Q: What does PET-MAD-S 1.6 (machine-learned potential) give for orthorhombic Al3 B5 Ge1 in Amm2 (remark: without LO-TO splitting)?
A: The top zone-centre optical mode is 943 1/cm.

Task: estimate the DFT-PBE result for trigonal zirconium tungsten nitride (ZrWN) in P3m1 (remark: without LO-TO splitting).
Answer: top zone-centre optical mode 538 1/cm